## methylated a-SiO2 (SiOCH model) with 2.8 Si-CH3 and 1.4 OH per nm², reaction OH* + HexSH → C6H13S* + H2O (HexSH = hexanethiol), 1.45 nm² supercell, gas pressure 10 Pa
transition-state theory on rev-vdW-DF2//r²SCAN+rVV10 results
remark: this method missed its lab check on sticking probabilities; one patch of a glass that a learned potential made; the slab may have a lower form
k_B T² d ln k/dT for the reaction from the adsorbed state at 250 °C: 1.58 eV
log10 k_fwd (k_fwd in s⁻¹, adsorbed reactant) at 250 °C: -3.4
log k_b (base 10, backward reaction, s⁻¹) at 250 °C: 3.2
log10 of the reactive sticking coefficient at 250 °C: -14.3